DFT results

Crystal	Space group	Case	Functional	Remark	Result
YSc4InN6	P3m1	Cd substituting for Sc (site 3 of 4), 1 in 12	r²SCAN	-	ΔE_sub 6.34 eV
monoclinic Bi3SbSe3Te3	#8	neutral interstitial F, supercell of 30 atoms	mBEEF	doubtful: the moment doesn't fit the electron count, so bands are partly filled on this k-mesh	calculated widest gap in the density of states around EF 0.495 eV; calculated occupied-unoccupied gap 0.000 eV